## Sc-Pd-Sn compound ScPd2Sn, film with its surfaces parallel to the (10-10) planes, ~12 Å thick, indexed on the ordered crystal's axes, outermost Pd replaced by Pt
r²SCAN results
density of states within about 0.2 eV of the Fermi energy: 0.621 states/eV per atom

## Co-Pt compound Co4Pt3 (space group I4/mmm), (100) facet, slab thickness = 5.3 Å
PBEsol results
density of states within about 0.2 eV of the Fermi energy: 1.170 states/eV per atom
spin polarization near the Fermi level: -50.07 %
highest spin moment of any atom: 1.934 μ_B

## CoPd4Al5 (space group P4/mmm), (101) surface, 11.6 Å film
r²SCAN results
density of states within about 0.2 eV of the Fermi energy: 0.351 states/eV per atom
spin polarization near the Fermi level: -0.12 %
highest spin moment of any atom: 0.982 μ_B

## Ba-Pt-Au-Bi compound BaPtAuBi2, film with its surfaces parallel to the (100) planes, ~10 Å thick, indexed on the ordered crystal's axes, outermost Bi replaced by As
PBEsol results
density of states within about 0.2 eV of the Fermi energy: 0.401 states/eV per atom

## Y-Cu-Al compound Y2CuAl3 (space group Cm)
HSE06 results
density of states within about 0.2 eV of the Fermi energy: 0.521 states/eV per atom

## Y5PdIn4 (space group P4/mmm), (110) surface, 7.4 Å film
PBEsol results
density of states within about 0.2 eV of the Fermi energy: 0.968 states/eV per atom

## V5Cr4Zn (space group P4/mmm)
PBEsol results
density of states within about 0.2 eV of the Fermi energy: 0.872 states/eV per atom

## zirconium nitride Zr4N (space group Cmce)
LDA results
density of states within about 0.2 eV of the Fermi energy: 0.791 states/eV per atom